First-principles data

orthorhombic Ba2Au4AlGaGe2 (space group C222)
functional: MS-PBEl
remark: doubtful: it includes the strain energy of another functional's geometry
mixing enthalpy with respect to I-4m2 BaAu2GaGe and I-4m2 BaAu2AlGe: -0.534 meV/atom